Within DFT-PBEsol, the (11-20) surface plane of Ni2AgCuIn2 in P3m1 (8.7 Å thick layer) is found to have an electron work function of 4.47 eV.
Within DFT-HSE06, barium metasilicate (BaSiO3) in R-3m is found to have a harmonic average of the effective mass of holes over crystal directions of 1.853 mₑ.
A neutral K interstitial in KCaAs in P4/nmm (24-atom cell, from the pure elements) was studied in AM05 (remark: doubtful: it includes the strain energy of another functional's geometry), where its ΔE_f equals 1.14 eV.
Within DFT-r2SCAN, Sn substituting for Sb in Al4As3Sb in I212121 (1 in 4) (remark: doubtful) is found to have a net spin magnetic moment per cell of 0.185 Bohr magnetons and a maximum site-projected spin moment of 0.037 Bohr magnetons.
Cr substituting for Mn in BaMnF4 in Cmc21 (1 in 4) was studied in DFT-r2SCAN (remark: not the ground state), where its net spin magnetic moment per cell equals 19 Bohr magnetons and its maximum site-projected spin moment equals 4.394 Bohr magnetons.
Within DFT-HSE06, the (10-10) surface plane of PdZn5 in P-62m (16.3 Å thick layer) (remark: doubtful: it includes the strain energy of another functional's geometry) is found to have a specific surface energy of 0.92 J/m2.
Mn3Al3Si2Ge in Fmm2 was studied in TPSSh, where its calculated electronic band gap equals 1.42 eV.
Al substituting for Ni in MgNi2P2 in I4/mmm (1 in 10) was studied in HISS, where its average DOS within approximately ±0.4 eV of the Fermi level equals 0.198 states/eV per atom.
NiSnSb in R-3m was studied in DFT-r2SCAN, where its calculated electronic band gap equals 0.00 eV.
The point defect Bi_Cu in Sr2CuSi2O7 in P-421m (substitution level 1/4) was studied in DFT-r2SCAN, where its net spin magnetic moment per cell equals 2 Bohr magnetons and its maximum site-projected spin moment equals 0.660 Bohr magnetons.
The (100) surface plane of Nb3Al8 in C2/m (4.6 Å thick layer) was studied in DFT-r2SCAN, where its electron work function equals 4.01 eV.
The (100) surface plane of ordered SnAs0.8P0.2 in I4/mmm (8.0 Å thick layer) was studied in DFT (LDA) (remark: doubtful), where its average DOS within approximately ±0.2 eV of the Fermi level equals 0.518 states/eV per atom.